Computed values

InGaZnO4 (amorphous, quench rate = 270 K/ps), Zn atom (neighbours O at 1.90, 2.01 and 2.04 Å; H at 1.63 Å; nearest metal Zn at 2.68 Å; 1.63 Å from the defect) at an O vacancy holding one H (charge 0; as H on metal; the missing O was bonded to 1 In, 1 Ga and 2 Zn; nearest metals Zn at 1.7 Å, In at 2.1 Å, Ga at 2.3 Å, Zn at 2.4 Å and In at 3.4 Å); LAK on r²SCAN geometries (remark: a learned potential made the glass; it may ionize in a larger cell; this form is never the stable one in HSE06); integrated s spin density within the atom's PAW sphere 0.021 electrons; spin-up minus spin-down p occupancy of the atom's PAW sphere 0.019 electrons; l = 2 spin population in the atom's PAW augmentation sphere 0.008 electrons
amorphous oxide with a metal composition of In:Ga:Zn = 5:1:6, Zn atom (bonded to 4 O; 3.64 Å from the defect) at interstitial H (charge -1; as H on metal; nearest metals Zn at 1.9 Å, In at 2.0 Å, In at 2.2 Å, Zn at 3.2 Å and Ga at 3.3 Å); LAK on r²SCAN geometries (remark: such values missed their lab check; a learned potential made the glass; usually not the lowest form at this charge); C_Q(⁶⁷Zn) -24.8 MHz